Formula  Space group  System  Method  Remark  Result
IrAsSe  Pca2$_1$  temperature: 300 K  DFT (r2SCAN)  -  phononic part of the thermal conductivity for heat flow along the crystallographic a axis 23 W/mK; κ$_{ph}$ ∥ b 22 W/mK; κ$_L$ along c 24 W/mK
Ag2ScAlSe4  Pmn21  at 300 K  r2SCAN+rVV10  -  phononic part of the thermal conductivity for heat flow along the crystallographic a axis 0.49 W/mK; κ$_{ph}$ ∥ b 0.29 W/mK; κ$_L$ along c 0.42 W/mK
AuAlS$_2$  R$\bar{3}$m  temperature: 300 K  DFT (r2SCAN)  -  phononic part of the thermal conductivity for heat flow along the crystallographic a axis 14 W/mK; κ$_{ph}$ ∥ b 14 W/mK; κ$_L$ along c 22 W/mK
MgRuSbO6  P42nm  at 300 K  DFT (r2SCAN)  -  phononic part of the thermal conductivity for heat flow along the crystallographic a axis 20 W/mK; κ$_{ph}$ ∥ b 20 W/mK; κ$_L$ along c 25 W/mK
Nb$_2$PdSe$_2$S$_4$  C2/m  temperature: 600 K  r2SCAN+rVV10  -  phononic part of the thermal conductivity for heat flow along the crystallographic a axis 1.3 W/mK; κ$_{ph}$ ∥ b 13 W/mK; κ$_L$ along c 5.6 W/mK
SrCrP2O7  P21/c  at 600 K  r2SCAN+U  -  phononic part of the thermal conductivity for heat flow along the crystallographic a axis 1.3 W/mK; κ$_{ph}$ ∥ b 1.7 W/mK; κ$_L$ along c 1.6 W/mK
AgGa$_2$AsSe$_2$  I$\bar{4}$m2  temperature: 300 K  r2SCAN+rVV10  -  phonon thermal conductivity (κ$_{ph}$) 1.7 W/mK; phonon thermal conductivity of the isotopically pure crystal 1.8 W/mK; lattice thermal conductivity at a grain size of 100 nm 1.4 W/mK; lattice contribution to the thermal diffusivity 1.1 mm²/s; heat capacity at constant volume (C$_v$) 1.64 MJ/(m³ K); C$_v$-weighted anharmonic phonon linewidth as % of frequency 3.9
PrBi2O4Br  P4/mmm  at 600 K  DFT (r2SCAN)  -  phononic part of the thermal conductivity for heat flow along the crystallographic a axis 3.8 W/mK; κ$_{ph}$ ∥ b 3.8 W/mK; κ$_L$ along c 0.68 W/mK
CeCuH$_4$  Ama2  temperature: 300 K  DFT (r2SCAN)  metallic, and in good metals electrons carry most of the heat; the lattice part leaves out scattering by electrons, so may be too high  phononic part of the thermal conductivity for heat flow along the crystallographic a axis 9.6 W/mK; κ$_{ph}$ ∥ b 11 W/mK; κ$_L$ along c 11 W/mK
BaSrCa$_2$Se$_4$  P2/m  temperature: 600 K  r2SCAN+rVV10  -  phonon thermal conductivity (κ$_{ph}$) 2.6 W/mK; phonon thermal conductivity of the isotopically pure crystal 2.7 W/mK; lattice thermal conductivity at a grain size of 100 nm 1.9 W/mK; lattice contribution to the thermal diffusivity 1.9 mm²/s; heat capacity at constant volume (C$_v$) 1.40 MJ/(m³ K); C$_v$-weighted anharmonic phonon linewidth as % of frequency 2.7
platinum disulphide  R$\bar{3}$m  temperature: 600 K  r2SCAN+rVV10  -  phononic part of the thermal conductivity for heat flow along the crystallographic a axis 56 W/mK; κ$_{ph}$ ∥ b 56 W/mK; κ$_L$ along c 0.80 W/mK
AgNiPd$_2$O$_6$  C2/m  temperature: 300 K  r2SCAN+U  -  phonon thermal conductivity (κ$_{ph}$) 6.5 W/mK; phonon thermal conductivity of the isotopically pure crystal 6.6 W/mK; lattice thermal conductivity at a grain size of 100 nm 5.4 W/mK; lattice contribution to the thermal diffusivity 2.7 mm²/s; heat capacity at constant volume (C$_v$) 2.39 MJ/(m³ K); C$_v$-weighted anharmonic phonon linewidth as % of frequency 1.8
zinc tin diarsenide  R3m  temperature: 600 K  r2SCAN+rVV10  -  phononic part of the thermal conductivity for heat flow along the crystallographic a axis 7.7 W/mK; κ$_{ph}$ ∥ b 7.7 W/mK; κ$_L$ along c 4.5 W/mK
ScMo2O7F  P2/c  at 600 K  DFT (r2SCAN)  -  phonon thermal conductivity (κ$_{ph}$) 3.0 W/mK; phonon thermal conductivity of the isotopically pure crystal 3.0 W/mK; lattice thermal conductivity at a grain size of 100 nm 2.7 W/mK; lattice contribution to the thermal diffusivity 1.0 mm²/s; heat capacity at constant volume (C$_v$) 2.88 MJ/(m³ K); C$_v$-weighted anharmonic phonon linewidth as % of frequency 4.5
magnesium thioindate  I$\bar{4}$2m  temperature: 600 K  r2SCAN+rVV10  -  phonon thermal conductivity (κ$_{ph}$) 3.6 W/mK; phonon thermal conductivity of the isotopically pure crystal 3.6 W/mK; lattice thermal conductivity at a grain size of 100 nm 2.4 W/mK; lattice contribution to the thermal diffusivity 2.2 mm²/s; heat capacity at constant volume (C$_v$) 1.62 MJ/(m³ K); C$_v$-weighted anharmonic phonon linewidth as % of frequency 3.1
Ge2SeS  Pmc21  at 300 K  r2SCAN+rVV10  -  phononic part of the thermal conductivity for heat flow along the crystallographic a axis 9.5 W/mK; κ$_{ph}$ ∥ b 3.4 W/mK; κ$_L$ along c 1.6 W/mK